Simulation summary

When [WO(O2)2(OH)2]2− in water (distorted pentagonal bipyramidal, singlet, ligand bound by 4 O; ligand, in any protonation state: peroxide) is calculated with ωB97M-V/SMD//B3LYP-D4 with no outer waters, the lowest Wiberg bond order from W to the ligand's O is 0.60, the highest Wiberg bond order from W to the ligand's O is 0.66, the Wiberg bond order from W to oxo is 1.64, the lowest Wiberg bond order from W to hydroxide is 0.46 and the highest Wiberg bond order from W to hydroxide is 0.61.

We ran ωB97M-V/SMD//B3LYP-D4 with no outer waters on the aqueous [WO(O2)2(H2O)2] complex (distorted pentagonal bipyramidal, singlet, ligand bound by 4 O; ligand, in any protonation state: peroxide) and found that its lowest Wiberg bond order from W to the ligand's O is 0.68, its highest Wiberg bond order from W to the ligand's O is 0.75, its Wiberg bond order from W to oxo is 1.79, its lowest Wiberg bond order from W to water is 0.21 and its highest Wiberg bond order from W to water is 0.35.